DFT results

With PBEsol, we obtain for Ru_6 cluster on the clean m-ZrO<sub>2</sub>(-111) surface (not reacted with the substrate) (remark: the same calculation in r2SCAN+rVV10 missed its lab check; the flat form isn't level) an energy of the heaped or upright form less the flat-lying form of -1.99 eV.
With r2SCAN, we obtain for a Si–Sn defect pair (Si<sub>Ge</sub>–Sn<sub>Ge</sub>) in diamond-cubic Ge (at the measured lattice, charge 0, atom: Sn with 1 Si at 2.55 Å and 3 Ge at 2.58 Å, part of the defect) a Bader charge of Sn (ground state) of 0.28 e.
With rev-vdW-DF2, we obtain for CH3 adsorbed on Al-terminated θ-CuAl2(001) precovered with 2.2 acac per nm² (1.83 nm² cell, acac: acetylacetonate) (remark: this method missed its lab check on clean surfaces; the surface itself rearranges; the layer rearranges into a higher form than its reference, and a lower one may exist; the layer has a lower arrangement that the search missed) an adsorption energy (negative if bound) of -2.18 eV.
Calculations on the gas-phase reaction cyclo[CH2CHCHCH2CHCHCHCH] → cyclo[CHCHCHCHCHCHCHCH] + H2 with r2SCAN-D4//PBE0-D3(BJ) (remark: not checked against measurements) yield a reaction enthalpy at 298 K of 93.1 kJ/mol.
Calculations on a free-standing (001) film of 2 cation layers cut from polar orthorhombic (Pca21) HfO2 (polar axis c, with 2 × (O replaced by 2 F) on each face per 26 Å² cell, faces named by its polarization as cut) with r2SCAN+rVV10 (remark: not checked against measurements; the film left that phase as it relaxed, and what it became depends on the search) yield a mean bond length of F bound to 2 cations (at the polarization's positive face) of 2.10 Å, a mean Bader charge of F bound to 2 cations (at the polarization's positive face) of -0.74 e, a mean bond length of O bound to 3 cations (at the polarization's positive face) of 2.06 Å and a mean Bader charge of O bound to 3 cations (at the polarization's positive face) of -1.28 e.
Calculations on a Ga atom (bonded to 5 O; 3.67 Å from the defect) at an O vacancy (charge 0; the missing O was bonded to 3 Ga; nearest metals Ga at 1.6 Å, Ga at 1.6 Å, Ga at 1.9 Å, Ga at 3.4 Å and Ga at 3.5 Å) in Ga<sub>2</sub>O<sub>3</sub> with an amorphous structure with r2SCAN (remark: not checked against measurements; a learned potential made the glass; with the core hole its sign may differ) yield an initial-state Ga 1s binding-energy shift (relative to its element's mean in the defect-free film) of -0.17 eV and an initial-state Ga 1s binding-energy shift (relative to the same atom without the defect) of -0.02 eV.
Calculations on an O atom (bonded to 2 Ga and 2 Zn at 1.84 to 2.29 Å) in InGaZnO<sub>4</sub> with an amorphous structure (defect-free, melt-quenched sample 6) with HSE06 on r2SCAN geometries (remark: such values missed their lab check; a learned potential made the glass) yield a quadrupole coupling C_Q of ¹⁷O of -2.97 MHz.
With r2SCAN+rVV10, we obtain for a coherently strained V film on bare TiC(100) (2 ML film) a work function of 3.65 eV, a shortest distance from the first layer to substrate C of 1.97 Å, a Bader charge per atom of the first layer of 0.36 e, a magnitude of the top layer's Hirshfeld spin moment per atom of 1.84 μB and a top layer's d-band centre relative to the Fermi level of 0.92 eV.
With r2SCAN+rVV10//rev-vdW-DF2, we obtain for the reaction CHNH* → CH* + NH* on Mo/N-terminated β-Mo2N(001) (remark: the same calculation in rev-vdW-DF2 missed its lab check) an activation barrier from the adsorbed reactant of 1.74 eV.
With HSE06, we obtain for a Zn–Zn defect pair (Zn<sub>Si</sub>–Zn<sub>Si</sub>) in c-Si (paramagnetic S = 1/2 center, net charge -1, roughly C2h geometry) (remark: probably depends on the cell's size) a net spin on all the Si atoms of 0.88 electrons and a net spin on all the Zn atoms of 0.12 electrons.
Calculations on polar orthorhombic Pca2₁ HfO<sub>2</sub> with Al on an Hf site paired with a vacant O site at the 180° domain wall on (010) (tetragonal mode preserved across the wall, polar layers in registry, charge state +1, defect pair at (0, 0, 0) and (0.25, -0.25, -0.25) in the nonpolar parent cell, 3-fold coordinated O site, one pair per 53 Å² of wall, wall motion with O remaining inside its cation tetrahedron) with r2SCAN on r2SCAN+rVV10 geometries (remark: not checked against measurements; uncorrected for its images' field, which can attract the wall) yield a barrier for the wall to step through the defect (easier direction) of 0.078 eV, a barrier for the wall to step through the defect (harder direction) of 0.089 eV, a highest overall climb for the wall to pass the defect (easier direction) of 0.543 eV and a highest overall climb for the wall to pass the defect (harder direction) of 0.683 eV.
With r2SCAN, we obtain for an In atom (bonded to 6 O; 3.82 Å from the defect) at an O vacancy holding two H (charge 0; as two H on metals; the missing O was bonded to 2 In and 2 Zn; nearest metals In at 2.1 Å, Zn at 2.2 Å, Zn at 2.3 Å, In at 2.3 Å and Zn at 3.3 Å) in a-InZnO (In:Zn = 2:1) (remark: not checked against measurements; a learned potential made the glass; with the core hole its sign may differ) an initial-state In 1s binding-energy shift (relative to its element's mean in the defect-free film) of 0.03 eV and an initial-state In 1s binding-energy shift (relative to the same atom without the defect) of -0.06 eV.